Sn4SSeTe2 (R-3m), at 1.5 GPa; HSE06 hybrid DFT; calculated VBM–CBM gap 0.00 eV
cubic AgPd6Pt (Fm-3m), lattice parameters set to PtPd6Cu values; r2SCAN+SOC; calculated VBM–CBM gap 0.00 eV